DFT results

SnAuAgIn (No. 131) by r2SCAN meta-GGA => D(E) averaged from about 0.2 eV below to about 0.2 eV above EF 0.380 states/eV per atom
Mg2Cu3S4Te (No. 160), -1.5% [0001] uniaxial strain by r2SCAN meta-GGA => D(E) averaged from about 0.2 eV below to about 0.2 eV above EF 0.665 states/eV per atom, E_strain 1.416 meV/atom, uniaxial stress (tension positive) -1.342 GPa
LaPtGe2Si (No. 107), constrained to the LaNiGe2Si lattice by optB88-vdW => D(E) averaged from about 0.2 eV below to about 0.2 eV above EF 0.277 states/eV per atom
Ni3FeAl4 (No. 123) by r2SCAN meta-GGA => D(E) averaged from about 0.2 eV below to about 0.2 eV above EF 0.564 states/eV per atom, VRH shear modulus G 76.73 GPa, Hill-averaged Young's modulus 201.7 GPa, C11 245.7 GPa, C12 132.9 GPa, C13 167.6 GPa
Fe3Ni2 (No. 12) by r2SCAN meta-GGA => D(E) averaged from about 0.2 eV below to about 0.2 eV above EF 0.821 states/eV per atom, spin polarisation in the vicinity of the Fermi level -66.78 %, VRH shear modulus G 59.00 GPa, Hill-averaged Young's modulus 160.2 GPa, largest local spin magnetic moment μ_spin 2.900 μB, Poisson's ratio (Hill) 0.358 [measured: Fe0.60Ni0.40 (alloy, Fm-3m): shear modulus = 72 GPa (paramagnetic-state modulus); Fe0.6Ni0.4 (alloy, Fm-3m): ordered moment = 2.44 μB (polycrystal, for Fe, 298 K, disordered, neutron scattering)]
La2PtS (R-3m) by rev-vdW-DF2 => D(E) averaged from about 0.2 eV below to about 0.2 eV above EF 0.778 states/eV per atom, average vF 2.715 10⁵ m/s
Hf4RhIn (P4/mmm) by HSE06 hybrid DFT => D(E) averaged from about 0.2 eV below to about 0.2 eV above EF 0.493 states/eV per atom
fluorite-type CoSi2 (Fm-3m), +2% biaxial strain in the (001) plane by WC => D(E) averaged from about 0.2 eV below to about 0.2 eV above EF 0.354 states/eV per atom, average vF 7.247 10⁵ m/s
WCuAl (No. 69) by r²SCAN+rVV10 => D(E) averaged from about 0.2 eV below to about 0.2 eV above EF 0.401 states/eV per atom
Sr2Ru4Si2AsP (No. 38), -1% [010] uniaxial strain by r2SCAN meta-GGA => D(E) averaged from about 0.2 eV below to about 0.2 eV above EF 0.449 states/eV per atom, E_strain 1.496 meV/atom, uniaxial stress (tension positive) -2.514 GPa
HfPt2Cu (No. 139) by LDA (VWN) => D(E) averaged from about 0.2 eV below to about 0.2 eV above EF 0.366 states/eV per atom, average vF 5.797 10⁵ m/s
Pd5InAs (No. 123) by r2SCAN meta-GGA => D(E) averaged from about 0.2 eV below to about 0.2 eV above EF 0.169 states/eV per atom
MnCo2Pb3 (Cmmm), on the lattice of MnCo2Sn3 by GGA-PBEsol => D(E) averaged from about 0.2 eV below to about 0.2 eV above EF 0.727 states/eV per atom, spin polarisation in the vicinity of the Fermi level -11.94 %, largest local spin magnetic moment μ_spin 2.666 μB
Sc3Ru2Pt (Cmmm), on the lattice of Sc3Ru2Ni by r2SCAN meta-GGA => D(E) averaged from about 0.2 eV below to about 0.2 eV above EF 0.398 states/eV per atom, Drude plasma energy ħω_p averaged over directions 5.663 eV, orientationally averaged ρλ figure of merit 11.41 10⁻¹⁶ Ω m²
Ni2PdS4 (No. 65) by HSE06 hybrid DFT => D(E) averaged from about 0.2 eV below to about 0.2 eV above EF 0.368 states/eV per atom
TaAgCu4 (No. 216) by DFT-LDA => D(E) averaged from about 0.2 eV below to about 0.2 eV above EF 0.243 states/eV per atom
Pt3Cd (No. 65) by HSEsol+SOC => D(E) averaged from about 0.2 eV below to about 0.2 eV above EF 0.547 states/eV per atom, average vF 5.529 10⁵ m/s
Ti2RhPtGa2 (P-6m2), +2.4% biaxial strain in the (0001) plane by r2SCAN meta-GGA => D(E) averaged from about 0.2 eV below to about 0.2 eV above EF 0.483 states/eV per atom, E_strain 17.55 meV/atom, half-trace of the in-plane stress tensor (compression negative) 7.629 GPa
Ba3MgO (No. 221), biaxial ε∥ = -1%, (001) plane by optB88-vdW => D(E) averaged from about 0.2 eV below to about 0.2 eV above EF 0.983 states/eV per atom, E_strain 0.665 meV/atom, half-trace of the in-plane stress tensor (compression negative) -0.296 GPa
BaAuCu (No. 187) by r2SCAN meta-GGA => D(E) averaged from about 0.2 eV below to about 0.2 eV above EF 0.366 states/eV per atom, average vF 6.013 10⁵ m/s, Drude plasma energy ħω_p averaged over directions 4.005 eV, ab-plane unscreened plasma frequency 4.371 eV, ħω_p,c 3.149 eV, orientationally averaged ρλ figure of merit 22.66 10⁻¹⁶ Ω m²
RhPdAs (F-43m) by vdW-DF2 => D(E) averaged from about 0.2 eV below to about 0.2 eV above EF 0.621 states/eV per atom, average vF 4.137 10⁵ m/s
NbCo2Cu (Fm-3m), +1.5% biaxial strain in the (001) plane, other dimensions held by DFT-LDA => D(E) averaged from about 0.2 eV below to about 0.2 eV above EF 0.377 states/eV per atom, average vF 3.522 10⁵ m/s, E_strain 6.641 meV/atom, half-trace of the in-plane stress tensor (compression negative) 7.192 GPa
BaZn2AgGe (No. 107) by MS2 => D(E) averaged from about 0.2 eV below to about 0.2 eV above EF 0.392 states/eV per atom
Sn2Si3 (No. 44), constrained to the Ge2Si3 lattice by HSE06 hybrid DFT => D(E) averaged from about 0.2 eV below to about 0.2 eV above EF 0.054 states/eV per atom